Cd3SnS4 in Pm-3m, No. 221; PET-OMAD-S (machine-learned potential); bulk modulus B0 74 GPa